[r²SCAN+SOC] YNi2Si2 in I4/mmm, ε_biax = -2% in the (110) plane: density of states within about 0.2 eV of the Fermi level = 0.552 states/eV per atom, energy relative to the unstrained cell = 9.173 meV/atom, mean in-plane stress, positive in tension = -4.972 GPa
[r2SCAN] RhPd in P3m1: density of states within about 0.2 eV of the Fermi level = 1.673 states/eV per atom, mean Fermi velocity = 2.793 10⁵ m/s, Drude plasma energy (mean over directions) = 5.966 eV, Drude plasma energy (in the basal plane) = 6.469 eV, Drude plasma energy (along c) = 4.806 eV, resistivity times mean free path, ρλ (mean over directions) = 6.151 10⁻¹⁶ Ω m²
[PBEsol] Nb3In in Pm-3n, at 12 GPa: density of states within about 0.2 eV of the Fermi level = 1.429 states/eV per atom
[AM05] MgCo5 in P-62m: density of states within about 0.2 eV of the Fermi level = 1.033 states/eV per atom, spin polarisation near the Fermi level = -66.03 %, largest spin moment on one atom = 1.490 μB
[optB88-vdW] Ni5Al3 in Cmmm, +3% biaxial strain in the (010) plane: density of states within about 0.2 eV of the Fermi level = 0.471 states/eV per atom, energy relative to the unstrained cell = 12.55 meV/atom, mean in-plane stress, positive in tension = 5.244 GPa
[r²SCAN+D3(BJ)+SOC] TaNb2C2 in R-3m: density of states within about 0.2 eV of the Fermi level = 0.330 states/eV per atom
[rSCAN] RuCd2 in P4/mmm, same cell size and shape as RuIn2 (remark: doubtful: the cells may be in different spin or electronic states, so their differences needn't come from the stated change): density of states within about 0.2 eV of the Fermi level = 0.834 states/eV per atom, mean Fermi velocity = 4.032 10⁵ m/s
[r2SCAN] Ti2Co3Al in Cmmm: density of states within about 0.2 eV of the Fermi level = 0.321 states/eV per atom, spin polarisation near the Fermi level = 93.02 %, largest spin moment on one atom = 1.158 μB
[r2SCAN] TiW in Pmm2 (remark: doubtful: the average over energy may be far from the value at the Fermi level itself, and can even change the other way): density of states within about 0.2 eV of the Fermi level = 0.722 states/eV per atom
[LDA] Ni4Au in R-3m, pressurized to 8 GPa: density of states within about 0.2 eV of the Fermi level = 1.587 states/eV per atom, spin polarisation near the Fermi level = -74.99 %, largest spin moment on one atom = 0.619 μB
[HSE06] Y4BNS2 in P2/m: density of states within about 0.2 eV of the Fermi level = 0.144 states/eV per atom
[PBEsol] CoAlSi in P2_1/m: density of states within about 0.2 eV of the Fermi level = 0.481 states/eV per atom, shear modulus (Hill average) = 83.26 GPa, Young's modulus (Hill average) = 211.5 GPa, Poisson's ratio (Hill average) = 0.270, longitudinal speed of sound in a polycrystal = 7.474 km/s, transverse speed of sound in a polycrystal = 4.196 km/s